| compound | symmetry | method | bulk elastic modulus [GPa] |
|---|---|---|---|
| CdCu2I4 | No. 121 | GFN1-xTB (tight binding) | 20 |
| AgHg2GaS4 | I-42m | GGA-PBEsol | 66 |
| Al2La4O | No. 139 | GGA-PBEsol | 56 |
| Au2PdW3Hf6 | No. 65 | PET-MAD-S 1.6 (machine-learned potential) | 143 |